Simulation summary

1. TiBaLi2O4 (I-42m), neutral Ti vacancy defect, supercell size: 32 atoms, reference: pure elements: MACE-MPA-0 (machine-learned potential) E_form 15.12 eV
2. B3NPAs (Cm), neutral B vacancy defect (next to 2 N), supercell size: 24 atoms, reference: pure elements: MACE-MPA-0 (machine-learned potential) (remark: doubtful: it relaxed to a cell whose proportions differ from the given one's by over 8%) E_form 1.78 eV
3. Mo3Se3I (R-3), neutral I vacancy defect, supercell size: 28 atoms, reference: pure elements: optB88-vdW (remark: doubtful: it includes the strain energy of another functional's geometry) E_form 3.05 eV
4. Al2FeLa3O9 (P-3m1), neutral La vacancy defect (site 2 of 2), supercell size: 45 atoms, reference: pure elements: PBEsol (remark: doubtful) E_form 6.65 eV
5. Sn4Ni3 (R-3m), neutral Ni vacancy defect (next to 2 Ni and 6 Sn), Sn-rich case, periodic cell with 28 atoms: rev-vdW-DF2 (remark: doubtful: it includes the strain energy of another functional's geometry) E_form 0.56 eV
6. NiHf4Si (P4/mcc), neutral Si antisite on the Ni site, supercell size: 24 atoms, reference: pure elements: r²SCAN+rVV10 (remark: doubtful: it includes the strain energy of another functional's geometry) E_form -1.36 eV
7. InZr4SiC2 (P-6m2), neutral C self-interstitial, supercell size: 32 atoms, reference: pure elements: optPBE-vdW (remark: doubtful: it includes the strain energy of another functional's geometry) E_form 0.53 eV
8. BiCa2Na3O6 (Fddd), neutral Ca vacancy defect, supercell size: 24 atoms, reference: pure elements: PBEsol E_form 9.37 eV